rock-salt TiC (space group Fm-3m) / DFT-r2SCAN / real permittivity ε′ at 633 nm 6.2 / absorptive part ε_2 of the complex permittivity for 633 nm light 18